Calculated properties

[LAK on r²SCAN geometries] non-crystalline InGaZnO4 formed by cooling at 3 kelvin per picosecond, O atom (neighbours Ga at 1.95 Å (which has 4 O), Zn at 1.98 Å (4 O), Ga at 2.06 Å (5 O), Zn at 2.11 Å (4 O); H at 2.26 Å; 2.26 Å from the defect) at interstitial H (charge 0; as H on metal; nearest metals Zn at 1.8 Å, Ga at 2.1 Å, Ga at 2.4 Å, Ga at 2.6 Å and Ga at 3.3 Å) (remark: a learned potential made the glass; the structure isn't a minimum in HSE06; this form is never the stable one in HSE06): s contribution to the local spin moment in the PAW sphere = 0.006 electrons, p-orbital spin population in the atom's PAW sphere = 0.138 electrons
[r²SCAN ΔSCF on r²SCAN+rVV10 geometries] amorphous SiO2 surface at a coverage of 4.1 OH per nm², C atom (in a molecule with no bond to the surface; bonded to H, C and 2 Co) of intact adsorbed dicobalt hexacarbonyl tert-butylacetylene, coverage 0.69 per nm² (remark: not checked against measurements; one small patch, and a learned potential made the glass; the surface is metastable, as it has a lower form): core-level C 1s binding-energy shift (relative to C bonded to H, C and 2 Co in gaseous CCTBA) = -0.60 eV, initial-state part of the C 1s shift (relative to C bonded to H, C and 2 Co in gaseous CCTBA) = 0.05 eV, final-state (screening) part of the C 1s shift (relative to C bonded to H, C and 2 Co in gaseous CCTBA) = -0.65 eV
[RPBE//rev-vdW-DF2] CH3CHOH adsorbate on ruthenium (0001) with ethylbenzene preadsorbed at an areal density of 1.3 nm⁻², 1.59 nm² cell, PhEt: ethylbenzene (remark: the same calculation in rev-vdW-DF2 missed its lab check on clean surfaces): ΔEf (vs. CH4(g), H2O(g), H2(g)) = 2.68 eV
[binary-encounter-Bethe (BEB) theory on Hartree-Fock orbitals with an ωB97M-V threshold] gaseous CrO2, name: chromium dioxide (remark: not checked against measurements; its ionization threshold is unsure; Hartree-Fock's electronic state may differ from DFT's): total electron-impact ionization cross section at 12 eV = 0.0579 Å², total electron-impact ionization cross section at 15 eV = 0.296 Å², total electron-impact ionization cross section at 20 eV = 1.25 Å², total electron-impact ionization cross section at 30 eV = 2.86 Å², total electron-impact ionization cross section at 50 eV = 4.48 Å², total electron-impact ionization cross section at 70 eV = 5.12 Å²
[G0W0@r²SCAN + r²SCAN relaxation energies] 3C-SiC in F-43m, La on C's site (remark: less sure for a partly filled d or f shell; a charge may not be stable; an unsure finite-size correction; not converged with the cell's size; not checked against measurements): ε(4+/5+) − Ev = -0.01 eV
[r²SCAN+rVV10] slab model of the tetragonal Hf0.5Zr0.5O2 (101) surface (P42/nmc, free-standing, 6 cation layers), indexed on a 3.6 × 3.6 × 5.2 Å cell, Hf and Zr in alternate planes, bare, doped with 1 La for Hf and 1 interstitial H per 45 Å² cell, dopants in the second cation layer (remark: this method missed its lab check; the doped film is only metastable; the doped film is only metastable with the dopants in the middle): segregation energy, E(La at site) − E(La at slab centre) = -0.360 eV per La
[r²SCAN ΔSCF on r²SCAN+rVV10 geometries] bare Mo(110), C atom (bonded to H and 2 C, and to Mo of the surface; C-C 1.43 to 1.45 Å, C-surface Mo 2.20 Å; one of 2 alike) of intact adsorbed pyridine, coverage 0.89 per nm² (remark: not checked against measurements): core-level C 1s binding-energy shift (relative to C bonded to H and 2 C in gaseous pyridine, 1.39 and 1.39 Å from its heavy neighbours, after adding the adsorbate-free surface's work function) = -2.09 eV, initial-state part of the C 1s shift (relative to C bonded to H and 2 C in gaseous pyridine, 1.39 and 1.39 Å from its heavy neighbours, after adding the adsorbate-free surface's work function) = 0.90 eV, final-state (screening) part of the C 1s shift (relative to C bonded to H and 2 C in gaseous pyridine, 1.39 and 1.39 Å from its heavy neighbours, after adding the adsorbate-free surface's work function) = -2.99 eV
[PBEsol on HSE06 geometries] HfO2 in Pca21, no. 29, C_O defect, charge +1, spin 1/2, on the O site with 4 Hf at a mean 2.18 Å, about C1 symmetry, nucleus: Hf with 7 O at 2.04 to 2.25 Å, 4.52 Å from the atom with the most spin (remark: the electron may be partly the host's own; the isotropic part lacks core polarization): isotropic hyperfine coupling constant of ¹⁷⁷Hf = 13.9 MHz, axial part (A∥ − A_iso)/2 of the ¹⁷⁷Hf hyperfine tensor = 1.22 MHz
[r²SCAN molecular dynamics] slab of Si(100)-(2×1) with each dimer atom capped by one H and 0.8 caps per nm² subsequently exchanged for Cl, recoil ejection of SiCl from the surface, kick along the outward normal to the group SiCl as a whole, which has 3 Si-Si bonds to the surface and whose Si lies 1.94 Å below the highest atom, 1.18 nm² cell at 0 K, one trajectory after a recoil of 9.692 eV: SiCl displacement along the outward normal at t = 116.77 fs = 3.53 Å, SiCl displacement along the outward normal at t = 149.77 fs = 4.02 Å
[ωB97M-V/SMD//B3LYP-D4] the aqueous cleavage of the Hf-O bond of Hf(OH)3-OHf(OH)3 (a cluster model of HfO2) by HO2⁻ (keeping its O-O bond), 3 further explicit waters, etchant at 1 mol/L, a path on which the metal first binds the new group (remark: this method missed its lab check; the metal has fewer neighbors than in many solids, so may react far more easily than its film; the metal may hold too few waters; ωB97M-V's barriers on metals are below measured ones; forms with a further bridge, which can be much lower, were left out): in vacuo electronic energy contribution to the free energy of activation at 25 °C = 36.7 kJ/mol, continuum solvation component of the Gibbs free energy barrier at 25 °C = 15.8 kJ/mol, zero-point correction to the Gibbs free energy barrier at 25 °C = 4.1 kJ/mol, thermal correction to ΔH‡ at 25 °C (ZPE not included) = -3.3 kJ/mol, entropy correction (-TΔS) to the Gibbs activation energy at 25 °C = 6.8 kJ/mol